First-principles data

Q: What does RPBE on r²SCAN geometries give for vacancy-assisted yttrium migration in RhSi [Pnma, #62] (at a Rh lattice site with a paired Rh vacancy, cell axes ordered b < a < c) (remark: the same calculation in r2SCAN missed its lab check; may not be converged with the cell's size; an upper bound)?
A: The Ea for diffusion at constant cv is 0.82 eV.

Q: What does RPBE on r²SCAN geometries give for vacancy-assisted lanthanum migration in W2C [P-31m, #162] (substituting for W, as a complex with a vacant W site) (remark: the same calculation in r2SCAN missed its lab check)?
A: The Ea for diffusion at constant cv is 2.02 eV.

Q: What does optB86b-vdW on r²SCAN geometries give for Rh migration by the vacancy mechanism in OsAl [Pm-3m] (on Os's site, paired with a vacancy of Os) (remark: the same calculation in r2SCAN missed its lab check)?
A: The Ea for diffusion at constant cv is 2.78 eV.

Q: What does RPBE on r²SCAN geometries give for vacancy-assisted molybdenum migration in RuSi [Pm-3m, #221] (substituting for Ru, as a complex with a vacant Ru site) (remark: the same calculation in r2SCAN missed its lab check; may not be converged with the cell's size; an upper bound)?
A: The Ea for diffusion at constant cv is 3.31 eV.